Compound  Symmetry  Method  Result
orthorhombic Hf2Ni2Cu  Immm  DFT (r2SCAN)  Ni quadrupolar coupling constant CQ (absolute value) 18.7 MHz; frequency of the uppermost Ni NQR line 9.57 MHz; EFG Vzz (Cu) 6.58 ×10²¹ V/m²; η of the EFG at Cu 0.84; Cu quadrupolar coupling constant CQ (absolute value) 35.0 MHz; frequency of the uppermost Cu NQR line 19.5 MHz
hexagonal Mg6HgPb2  P-62m  DFT (r2SCAN)  R(450 nm) 69 %; R(550 nm) 74 %; R(633 nm) 72 %; R(650 nm) 71 %
tetragonal Y5Co2Zn  I4/mcm  DFT (r2SCAN)  calculated bandgap 0.0 eV
monoclinic Ga4TiO8  C2/m  DFT (r2SCAN)  oxygen 2p occupation number per atom 4.9; centroid of the occupied O 2p PDOS (E_VBM = 0) -2.42 eV